Calculated properties

At the r2SCAN+rVV10 level, amorphous Sn0.55Zn0.25Si0.2O1.75 (remark: a learned potential made the glass) shows a density of 5.576 g/cm³, a Young's modulus of 114 GPa, a mean coordination of the cations of 5.16, a mean bond length of 1.984 Å and a formation energy of -1.96 eV/atom.

At the r2SCAN with HSE06's shift level, amorphous La41Zr39Sr20 oxide (remark: a learned potential made the glass) shows a computed Tauc gap of 5.18 eV and a refractive index at 633 nm of 2.047.

According to DFT (r2SCAN), amorphous In82Si18 oxide (remark: a learned potential made the glass) has a static dielectric constant of 14.3.

According to DFT (r2SCAN), amorphous Si50Mg27Y23 oxide (remark: a learned potential made the glass) has a static dielectric constant of 8.53.

According to DFT (r2SCAN), amorphous ZnSnOx (Zn:Sn = 73:27) (remark: a learned potential made the glass) has a static dielectric constant of 14.4.

According to r2SCAN+rVV10, amorphous Si50Al37Mg13 oxide (remark: a learned potential made the glass) has a density of 2.587 g/cm³, a Young's modulus of 88.8 GPa, a mean coordination of the cations of 4.16, a mean bond length of 1.742 Å and a formation energy of -3.03 eV/atom.

According to DFT (r2SCAN), amorphous In0.6Mg0.28Zn0.07Ge0.05O1.35 (remark: a learned potential made the glass) has a static dielectric constant of 13.3.

According to r2SCAN+rVV10, amorphous B-Si-C (36 at.% Si and 6 at.% C, balance B, 2.074 g/cc) (remark: a learned potential made the glass) has a Young's modulus of 143 GPa, a mean coordination of 4.75, a mean bond length of 1.965 Å, a formation energy of 0.375 eV/atom and a pressure of -6.2 GPa.

According to DFT (r2SCAN), amorphous Nb0.36Al0.34Hf0.3O2.01 (remark: a learned potential made the glass) has a static dielectric constant of 15.4.

According to r2SCAN with HSE06's shift, amorphous In0.88Si0.12O1.56 (remark: a learned potential made the glass) has a refractive index at 633 nm of 2.039.

According to DFT (r2SCAN), amorphous Hf0.43Al0.31Ta0.26O1.98 (remark: a learned potential made the glass) has a static dielectric constant of 16.0.

According to DFT (r2SCAN), amorphous Ta0.75Hf0.25O2.38 (remark: a learned potential made the glass) has a static dielectric constant of 18.1.

According to r2SCAN with HSE06's shift, amorphous Sn0.71W0.2Ge0.09O2.2 (remark: a learned potential made the glass) has a computed Tauc gap of 3.35 eV and a refractive index at 633 nm of 2.034.

According to r2SCAN+rVV10, amorphous Se0.81Ge0.09As0.05In0.05 (remark: a learned potential made the glass) has a density of 4.400 g/cm³, a Young's modulus of 15.3 GPa, a mean coordination of 2.42, a mean bond length of 2.433 Å and a formation energy of -0.0786 eV/atom.

At the DFT (r2SCAN) level, amorphous Ta0.86Nb0.14Ox (remark: a learned potential made the glass) shows a static dielectric constant of 22.3.

At the DFT (r2SCAN) level, amorphous Fe0.52B0.24Co0.13Nb0.11 (remark: a learned potential made the glass) shows a density of 7.572 g/cm³, a mean coordination of 12.0, a mean bond length of 2.496 Å and a formation energy of -0.0205 eV/atom.

At the r2SCAN with HSE06's shift level, amorphous Si0.92Ti0.08Ox (remark: a learned potential made the glass) shows a computed Tauc gap of 5.07 eV and a refractive index at 633 nm of 1.511.

At the r2SCAN+rVV10 level, amorphous Sb33S67 (remark: a learned potential made the glass) shows a density of 3.789 g/cm³, a Young's modulus of 19.9 GPa, a mean bond length of 2.448 Å and a formation energy of -0.140 eV/atom.

At the DFT (r2SCAN) level, amorphous Si39As24Se37 (remark: a learned potential made the glass) shows a static dielectric constant of 8.79.

At the DFT (r2SCAN) level, amorphous Zr0.55Ti0.45 (remark: a learned potential made the glass) shows a density of 5.784 g/cm³, a mean coordination of 12.0, a mean bond length of 3.065 Å and a formation energy of 0.137 eV/atom.

According to r2SCAN with HSE06's shift, amorphous Se0.59Ge0.33Te0.08 (remark: a learned potential made the glass; this method failed a lab check: Tauc gap, between like materials) has a computed Tauc gap of 1.31 eV.

According to DFT (r2SCAN), amorphous In0.4Sn0.29Ge0.19Zn0.12O1.68 (remark: a learned potential made the glass) has a static dielectric constant of 13.2.

At the DFT (r2SCAN) level, amorphous Ti0.52La0.36Al0.12O1.76 (remark: a learned potential made the glass) shows a static dielectric constant of 24.7.

According to DFT (r2SCAN), amorphous Ta79Si13Hf8 oxide (remark: a learned potential made the glass) has a static dielectric constant of 15.3.

According to DFT (r2SCAN), amorphous Ta0.58Al0.28Bi0.08Ti0.06O2.11 (remark: a learned potential made the glass) has a static dielectric constant of 17.3.

At the r2SCAN+rVV10 level, amorphous Si0.8P0.14Al0.06O2.04 (remark: a learned potential made the glass) shows a density of 2.281 g/cm³, a Young's modulus of 64.2 GPa, a mean coordination of the cations of 4.01, a mean bond length of 1.617 Å and a formation energy of -2.86 eV/atom.

At the r2SCAN+rVV10 level, amorphous Zr0.62Nb0.24Hf0.14O2.12 (remark: a learned potential made the glass) shows a density of 5.849 g/cm³, a Young's modulus of 130 GPa, a mean coordination of the cations of 6.44, a mean bond length of 2.100 Å and a formation energy of -3.46 eV/atom.

According to r2SCAN with HSE06's shift, amorphous N0.53Si0.42O0.05 (2.909 g/cc) (remark: a learned potential made the glass; this method failed a lab check: refractive index) has a refractive index at 633 nm of 2.007.

At the r2SCAN with HSE06's shift level, amorphous Hf65Sc35 oxide (remark: a learned potential made the glass) shows a computed Tauc gap of 5.50 eV and a refractive index at 633 nm of 2.075.

At the DFT (r2SCAN) level, amorphous Si0.68Mg0.32O1.68 (remark: a learned potential made the glass) shows a static dielectric constant of 5.85.

According to DFT (r2SCAN), amorphous hafnium silicon oxynitride (Si/(Hf+Si) = 0.25, N/(N+O) = 0.5) (remark: a learned potential made the glass) has a static dielectric constant of 20.6.

At the r2SCAN+rVV10 level, amorphous Ta0.36Zr0.33Hf0.31O2.18 (remark: a learned potential made the glass) shows a density of 7.617 g/cm³, a Young's modulus of 127 GPa, a mean coordination of the cations of 6.28, a mean bond length of 2.070 Å and a formation energy of -3.44 eV/atom.